DFT results

| formula | space group | case | method | remark | result |
|---|---|---|---|---|---|
| Sc4SiTe3 | P2/c | - | isotropic Eliashberg theory in r2SCAN | - | superconducting temperature by isotropic Eliashberg theory in r2SCAN 0.0 K |
| Al₂Fe₂As₂O₉ | #55 | - | r2SCAN+U | - | shear modulus 57 GPa; Young's modulus 143 GPa |
| SnCa₄Te₅ | #12 | - | r2SCAN | - | formation energy -1.57 eV/atom |
| SnTiO₃ | #160 | - | r2SCAN+rVV10 | - | formation energy -2.51 eV/atom |
| W₂TaSi₄N₉ | #156 | - | r2SCAN | only rough, in a semimetal | ratio of the second-greatest to the greatest of the three principal plasma energies 1 |
| Ac₂O₃ (113) | #63 | - | r2SCAN | - | surface energy 0.79 J/m2 |
| MoTe₃O₉ | #159 | - | r2SCAN+rVV10 | - | formation energy -1.41 eV/atom |
| Al6SiTe3O20 | Cmmm | - | r2SCAN with the gap of HSE06, with independent particles | - | highest principal long-wave refractive index 1.89; energy of the single oscillator that stands for its dispersion 11.7 eV |
| Co₅B₁₆ (201) | #51 | non-spin-polarized | r2SCAN | - | surface energy 2.43 J/m2 |
| SnCaN₂ | #166 | - | HSEsol | - | volume 12.7 Å³/atom |
| ordered Mg₀.₅Zn₀.₅B₁₂C₂ | #44 | - | r2SCAN | - | bulk modulus 237 GPa |
| In6RuSi2O8 | Fm-3m | - | r2SCANh | - | magnetic moment 0.00 μB/atom |
| AgCuBa (112̄2) | #187 | - | r2SCAN | - | work function 2.60 eV |
| Nb₂CSe₂ | #164 | - | r2SCAN+D4 | - | formation energy -0.93 eV/atom |
| AuLi₂PO₄ | #31 | - | G₀W₀@r2SCAN | - | electrons' onset of fast impact ionisation by G0W0 11.4 eV; calculated band gap by G0W0, as the ionisation rates use it 4.91 eV; holes' onset of fast impact ionisation by G0W0 9.4 eV; lifetime of electrons 15 eV above the conduction bottom by G0W0 2.48 fs |
| ordered Mg₀.₅Cd₀.₅S | #31 | temperature: 300 | Boltzmann equation in PET-MAD, on a structure that the potential relaxed and DFT didn't | - | share of the lattice thermal conductivity that is tunnelling between modes at 300 K by the Boltzmann equation in a learned potential 3.04 %; share of the heat-carrying phonons' scattering that is by four-phonon collisions at 300 K by the Boltzmann equation in a learned potential 15.2 %; free path beyond which half of the heat is carried at 300 K by the Boltzmann equation in a learned potential 36.3 nm; lattice thermal conductivity along a at 300 K by the Boltzmann equation in a learned potential 8.87 W/(m K); lattice thermal conductivity along b at 300 K by the Boltzmann equation in a learned potential 3.43 W/(m K); lattice thermal conductivity along c at 300 K by the Boltzmann equation in a learned potential 8.15 W/(m K) |
| Zn₂LiCsTe₃ | #131 | - | DD-r2SCANH with spin-orbit coupling | - | calculated band gap 1.99 eV |
| Li8InGa7Te16 | P-4 | gap: own, wavelength: 248, period: 100, width: 30, height: 150 | r2SCAN+rVV10, with independent particles | - | film's refractive index n at 248 nm 2.69; film's extinction coefficient k at 248 nm 1.82 |
| Al₂Ga₁₀ZnAs₂Se₁₃ | #8 | - | r2SCAN+rVV10 | - | formation energy -0.70 eV/atom |
| 1T-TiTe2 | P-3m1 | - | r2SCAN+rVV10 | - | magnetic moment 0.00 μB/atom |
| PtPd₂Cu₃O₆ | #47 | temperature: 300 | Boltzmann equation in PET-OMat, on a structure that the potential relaxed and DFT didn't | - | mean lattice thermal conductivity at 300 K by the Boltzmann equation in a learned potential 27.25 W/(m K); lattice thermal conductivity in its best direction at 300 K by the Boltzmann equation in a learned potential 35.58 W/(m K); lattice thermal conductivity in its worst direction at 300 K by the Boltzmann equation in a learned potential 22.05 W/(m K); ratio of the best direction's lattice thermal conductivity to the worst's at 300 K by the Boltzmann equation in a learned potential 1.61; mean lattice thermal conductivity with one isotope of each element at 300 K by the Boltzmann equation in a learned potential 28.52 W/(m K); mean width of the phonons, as a share of their frequency, at 300 K by the Boltzmann equation in a learned potential 0.93 % |
| ordered Ga₀.₇₅Al₀.₂₅N | #8 | - | r2SCAN | - | lattice thermal conductivity along a at 300 K by the Boltzmann equation in r2SCAN 124.15 W/(m K); lattice thermal conductivity along b at 300 K by the Boltzmann equation in r2SCAN 158.70 W/(m K); lattice thermal conductivity along c at 300 K by the Boltzmann equation in r2SCAN 139.23 W/(m K); free path beyond which half of the heat is carried at 300 K by the Boltzmann equation in r2SCAN 655.2 nm; mean lattice thermal conductivity with one isotope of each element at 300 K by the Boltzmann equation in r2SCAN 150.40 W/(m K); share of the heat-carrying phonons' scattering that is by four-phonon collisions at 300 K by the Boltzmann equation in r2SCAN 2.9 % |
| ScOF | #11 | - | r2SCAN, from the elastic constants | - | longitudinal sound speed of a polycrystal 7.62 km/s; shear sound speed of a polycrystal 4.09 km/s; Debye temperature from the elastic constants 595 K |
| MgZn4Se5 | P3m1 | - | r2SCAN with the gap of HSE06, with independent particles | - | film's extinction coefficient k at 633 nm 0.00; film's refractive index n at 633 nm 2.50 |